First-principles data

With PBEsol on HSE06 geometries, we obtain for the gold interstitial (Auᵢ) in beta-trisilicon tetranitride (charge 0, spin 1/2, about C3h symmetry, nucleus: N with 3 Si at 1.74 to 1.75 Å, 2.88 Å from the atom with the most spin, mean of 6 alike) an isotropic hyperfine parameter A_iso of ¹⁴N of 3.86 MHz, a dipolar hyperfine coupling T of ¹⁴N (A∥ = A_iso + 2T) of 1.43 MHz, a ¹⁴N quadrupole coupling constant e²qQ/h of -2.12 MHz and a ∫(ρ↑ − ρ↓) dV over the atom's Voronoi cell of 0.032 electrons.